According to DFT-HSE06, the (100) surface of Ca4AsNSe (I4mm) (ending in Ca4AsNSe over Ca4AsNSe, from the bulk band edges) has a VBM depth below vacuum of 3.7 eV. At the r2SCAN+rVV10 level, monoclinic Nb3FeSe8S2 (Pm) shows an overall nucleus-to-nucleus thickness of the 2D sheet of 7.58 Å, a center-to-center distance between adjacent layers in the bulk of 8.20 Å and a shortest interlayer contact of 3.20 Å. At the r2SCAN+rVV10 level, the (101) surface of RbBaTaS4 (Pnma) (ending in 2 S over Rb, from the bulk band edges) shows an EA of 2.6 eV. At the DFT-r2SCAN level, the (001) surface of tetragonal Ti-Mo-Ru compound Ti2Mo2Ru (I4/mmm) (terminated by Ti over Ru and, on the other side, terminated by Mo over Mo) shows a surface energy γ̄ (mean of top and bottom surfaces) of 2.93 J/m^2 and an average tensile surface stress (τ11 + τ22)/2 of 1.8 N/m. At the r2SCAN with HSE06 band edges level, substitutional europium on the calcium site in diopside-type MgCaGe2O6 shows a ZPL energy for hole capture by the 0 charge state of 3.24 eV, a lattice relaxation energy for hole capture by the 0 charge state of 0.76 eV, an average vibrational quantum for hole capture by a center of charge 0 of 56 meV, a S (Huang–Rhys, lower bound) for h⁺ capture at q = 0 of 13.6, a classical activation barrier to radiationless hole capture at a centre of charge 0 of 2.04 eV and an Eem (radiative h⁺ capture, initial charge 0) of 2.49 eV. At the DFT-r2SCAN level, the (100) surface of orthorhombic SrY2O4 (strontium yttrium oxide) (Cmcm) (terminated by SrY2O4 over SrY2O4) shows an energy of occupied surface states above the valence band maximum of 0.23 eV, an onset of empty surface states below the bulk CB edge of 0.18 eV and a mean in-plane tensile surface stress of -0.1 N/m. According to r2SCAN+rVV10, the (10-14) surface of rhombohedral TlYTe2 (thallium yttrium telluride) (R-3m) (terminated by Te over TlY) has a mean in-plane tensile surface stress of 0.4 N/m. According to DFT-r2SCAN, the (100) surface of Cu3AsS4 (Pmn21) (ending in CuAsS2 over Cu2S2 and, on the other side, ending in Cu2S2 over CuAsS2) has a surface energy γ̄ (mean of top and bottom surfaces) of 0.33 J/m^2 and an average tensile surface stress (τ11 + τ22)/2 of 0.6 N/m. According to r2SCAN with HSE06 band edges, O vacancy in celestine (SrSO4) (Pnma) (site 8d at 0.08 0.02 0.81, in the growth that favours it most) has a formation energy (charge +2, Fermi level at VBM) of -3.69 eV and a formation energy (charge 0, Fermi level at VBM) of 0.86 eV. At the DFT-r2SCAN level, the (101) surface of La3IrO7 (Cmcm) (ending in half a plane of O over O and O) shows a change in distance of the outermost O atoms from the slab midplane on relaxation of -0.20 Å. According to r2SCAN with HSE06 band edges, substitutional fluorine on the selenium site in monoclinic YCuSe2 (yttrium copper selenide) (C2/m) (atomic position 4i: 0.38, 0, 0.71) has a (+1/-1) thermodynamic transition level above the valence band edge of 1.71 eV and a (+1/-1) thermodynamic transition level below the conduction band edge of 0.26 eV. According to DFT-HSE06, the (001) surface of monoclinic CaYAuTe3 (calcium yttrium gold telluride) (P21/m) (terminated by 2 Te over Y, from the bulk band edges) has a VBM depth below vacuum of 5.0 eV.